Task: estimate the r²SCAN, with independent particles result for Ti (Fm-3m).
Answer: film's extinction coefficient k at 193 nm 1.40, film's refractive index n at 193 nm 0.92 and thickness for an optical density of 3 at 193 nm 81 nm

Q: What does r2SCAN give for RuLaSi (P4/nmm)?
A: The logarithmic mean energy of the phonons that couple in r2SCAN is 12.1 meV, the London penetration depth without defects in r2SCAN is 69 nm, the coherence length without defects in r2SCAN is 358 nm, the spread of the superconducting gap over the Fermi surface in r2SCAN is 48 % and the product of λ and the phonons' mean square energy in r2SCAN is 181 meV².

Task: estimate the Boltzmann equation in r²SCAN result for CaGeN (P4/nmm) (remark: without scattering by electrons; metallic, and in good metals electrons carry most of the heat; the lattice part leaves out scattering by electrons, so may be too high).
Answer: electronic thermal conductivity by Wiedemann Franz at 300 K (r2SCAN) 34.00 W/(m K), ratio of the best direction's lattice thermal conductivity to the worst's at 300 K by the Boltzmann equation in r2SCAN 1.15, lattice thermal conductivity in r2SCAN at 300 K in the worst direction 5.96 W/(m K) and mean lattice thermal conductivity at 300 K by the Boltzmann equation in r2SCAN 6.26 W/(m K)

Q: What does AMSET without the carriers' screening of phonons (r²SCAN's bands fitted to HSE06's, with spin-orbit coupling) give for Ga4GeSb2Te (I-42m)?
A: The Seebeck coefficient with 10¹⁹ electrons per cm³ at 600 K by AMSET is -222 μV/K, the rate at which polar phonons scatter electrons in the pure crystal at 600 K is 12.5 per ps, the share of polar phonons in the pure crystal's scattering of electrons at 600 K is 78 % and the conductivity with 10¹⁹ electrons per cm³ at 600 K by AMSET is 722 S/cm.

Task: estimate the r2SCAN result for Sc4SiTe3(01-15) (R-3m).
Answer: surface energy 0.66 J/m2

Q: What does r2SCAN give for Cd3Ti2O7 (Cmc21)?
A: The density is 6.46 g/cm³, the energy above competing phases is 39 meV/atom and the cohesive energy is 5.00 eV/atom.

Q: What does r2SCAN give for Hf5CaO11 (Cmcm)?
A: The volume is 14.2 Å³/atom.

Task: estimate the r²SCAN+rVV10 result for Sn7Ni2Ca3 (Cmmm) (wavelength: 2000, thickness: 10).
Answer: yellowness b* -6, chroma C* 7, share of sunlight that a flat surface absorbs 38 %, transmittance of daylight through a film 10 nm thick 27 %, width of the hyperbolic range of photon energy 0.00 eV and contrast of the reflectance between polarisations at 2000 nm 14 points

Task: estimate the r2SCAN result for AlHf2 (I4/mcm).
Answer: net magnetic moment 0.00 μB/atom

Q: What does r2SCAN give for Ni6CaSi4 (P-6m2)?
A: The shear modulus is 72 GPa and the Young's modulus is 190 GPa.

Q: What does r2SCAN give for Cu8Pd (I4/mmm)?
A: The density is 9.57 g/cm³, the energy above competing phases is 0 meV/atom, the cohesive energy is 3.96 eV/atom and the states at Fermi level is 0.27 per eV per atom.

Task: estimate the r2SCAN result for defect chalcopyrite Ga2ZnS4 (I-4).
Answer: theoretical Kane energy of the transition across the least direct gap 10.37 eV

Q: What does r2SCAN give for Mg6Li (R-3)?
A: The volume is 21.9 Å³/atom.

Task: estimate the r2SCAN result for AgGaS2O8 (C2/m).
Answer: electronic permittivity by r2SCAN 2.71

Task: estimate the r2SCAN result for Cr2Ra3Se6 (R-3c).
Answer: bulk modulus 47 GPa

Q: What does DD-r²SCANH give for sinhalite (MgAlO4B)?
A: The excess of the least direct gap over the band gap by DD-r2SCANH is 0.00 eV.

Task: estimate the r²SCAN, with independent particles result for Ge2TeSe (R-3m) (gap: own, wavelength: 248, period: 100, width: 30, height: 150).
Answer: film's refractive index n at 248 nm 0.51 and film's extinction coefficient k at 248 nm 2.27

Q: What does r2SCAN give for ScSi(110) (Pnma)?
A: The work function is 3.78 eV.

Q: What does r2SCAN give for ZrSc8N6 (R-3)?
A: The density is 4.16 g/cm³, the energy above competing phases is 30 meV/atom, the cohesive energy is 6.18 eV/atom and the states at Fermi level is 0.33 per eV per atom.

Q: What does r2SCAN give for Gd2NaTe3(105) (Immm)?
A: The work function is 3.18 eV.

Q: What does r²SCAN+U give for FeMnBiSrO6 (R3)?
A: The lowest optical vibration at Γ is 90 cm⁻¹.

Q: What does r²SCAN+U with the gap of HSE06, with independent particles give for VBi2O5 (Ama2)?
A: The film's extinction coefficient k at 365 nm is 0.15 and the film's refractive index n at 365 nm is 2.48.

Task: estimate the r2SCAN result for GaCo4Fe(20-1) (C2/m).
Answer: surface energy 2.20 J/m2

Task: estimate the Boltzmann equation in r²SCAN+U result for Mn2PbO6 (P-31m) (temperature: 300).
Answer: mean width of the phonons, as a share of their frequency, at 300 K by the Boltzmann equation in r2SCAN+U 0.76 % and share of the lattice thermal conductivity that is tunnelling between modes at 300 K by the Boltzmann equation in r2SCAN+U 1.33 %

Q: What does r2SCAN give for chalcopyrite ZnSnP2 (I-42d)?
A: The volume is 22.6 Å³/atom.

Q: What does r2SCAN give for Al6Sr5O14 (Cmc21)?
A: The volume is 13.9 Å³/atom.

Q: What does r2SCAN give for PdRb2Te2 (Immm)?
A: The theoretical band gap is 0.84 eV.

Task: estimate the r2SCAN result for the (321) surface of Nb3P (Pm-3n).
Answer: surface energy 2.00 J/m2

Q: What does r2SCAN give for La4Ge2Bi (I-42d)?
A: The shear modulus is 26 GPa and the Young's modulus is 66 GPa.

Q: What does AMSET without the carriers' screening of phonons (r²SCAN's bands fitted to HSE06's, without spin-orbit coupling) give for SbSiTe3 (R-3) (temperature: 600, bands: hse06, carriers: electrons, doping: 19)?
A: The share of polar phonons in the pure crystal's scattering of electrons at 600 K is 91 %, the rate at which polar phonons scatter electrons in the pure crystal at 600 K is 60.2 per ps, the conductivity with 10¹⁹ electrons per cm³ at 600 K by AMSET is 152 S/cm and the Seebeck coefficient with 10¹⁹ electrons per cm³ at 600 K by AMSET is -234 μV/K.

Q: What does r2SCAN give for AgZnGa (P3m1)?
A: The bulk modulus is 85 GPa.

Task: estimate the r²SCAN, from the optical spectrum result for SnSc2Sb (R-3m).
Answer: plasma energy of the free electrons 3.92 eV